| crystal | symmetry | method | volume [Å³ per atom] |
|---|---|---|---|
| FeCoB2 | I-4m2 | MACE-MPA-0 (machine-learned potential) | 7.8 |
| Zn2SeTe | P3m1 | PW91 | 27.1 |
| WAl5 | P6322 | EAM (force field) | 16.9 |
| Si7C | P-43m | GFN1-xTB (tight binding) | 18.9 |